Computed values

Task: estimate the rev-vdW-DF2 on r2SCAN+rVV10 geometries result for one Zr atom on free-standing monolayer 1T-ZrS2 with one S vacancy in the upper face (remark: not checked against measurements).
Answer: energy barrier for passing through the monolayer from its lowest-energy site 2.11 eV

Task: estimate the rev-vdW-DF2 on r2SCAN+rVV10 geometries result for one Mo atom on free-standing monolayer 1H-MoS2 with two neighbouring empty S columns (remark: not checked against measurements; leaving the opening costs more).
Answer: energy barrier for passing through the monolayer from its lowest-energy site 1.77 eV